{"formula": "4H-SiC", "sg": "P63mc", "case": "interstitial Si, 4H polytype, charge +3, spin 1/2, about C3v symmetry, nucleus: C with 4 Si at 1.88 to 1.90 Å, 4.47 Å from the atom with the most spin", "xc": "HSE06", "remark": "this charge is never the stable one", "principal ¹³C hyperfine value (smallest in size) [MHz]": 5.54, "principal ¹³C hyperfine value (middle in size) [MHz]": 5.54, "principal ¹³C hyperfine value (largest in size) [MHz]": 6.51, "core-polarization part of the isotropic ¹³C hyperfine coupling [MHz]": 0.09}